DFT results

1. tetragonal Re2Al (No. 139): r²SCAN enthalpy of formation -0.31 eV/atom
2. tetragonal W2Tc5Ge2 (No. 107): r²SCAN r2SCAN superconducting gap anisotropy on the Fermi surface 110 %, intrinsic coherence length ξ_0 from r²SCAN 113 nm, clean-limit London penetration depth (r2SCAN) 57 nm, λ⟨ω²⟩ (r2SCAN) 227 meV², ω_log (r2SCAN) 16.3 meV
3. orthorhombic Al3SbTe3 (No. 25): r²SCAN+rVV10 shear modulus G 21 GPa, modulus of elasticity 53 GPa
4. orthorhombic CoNiB (No. 69), (111) facet: r²SCAN electron work function 4.73 eV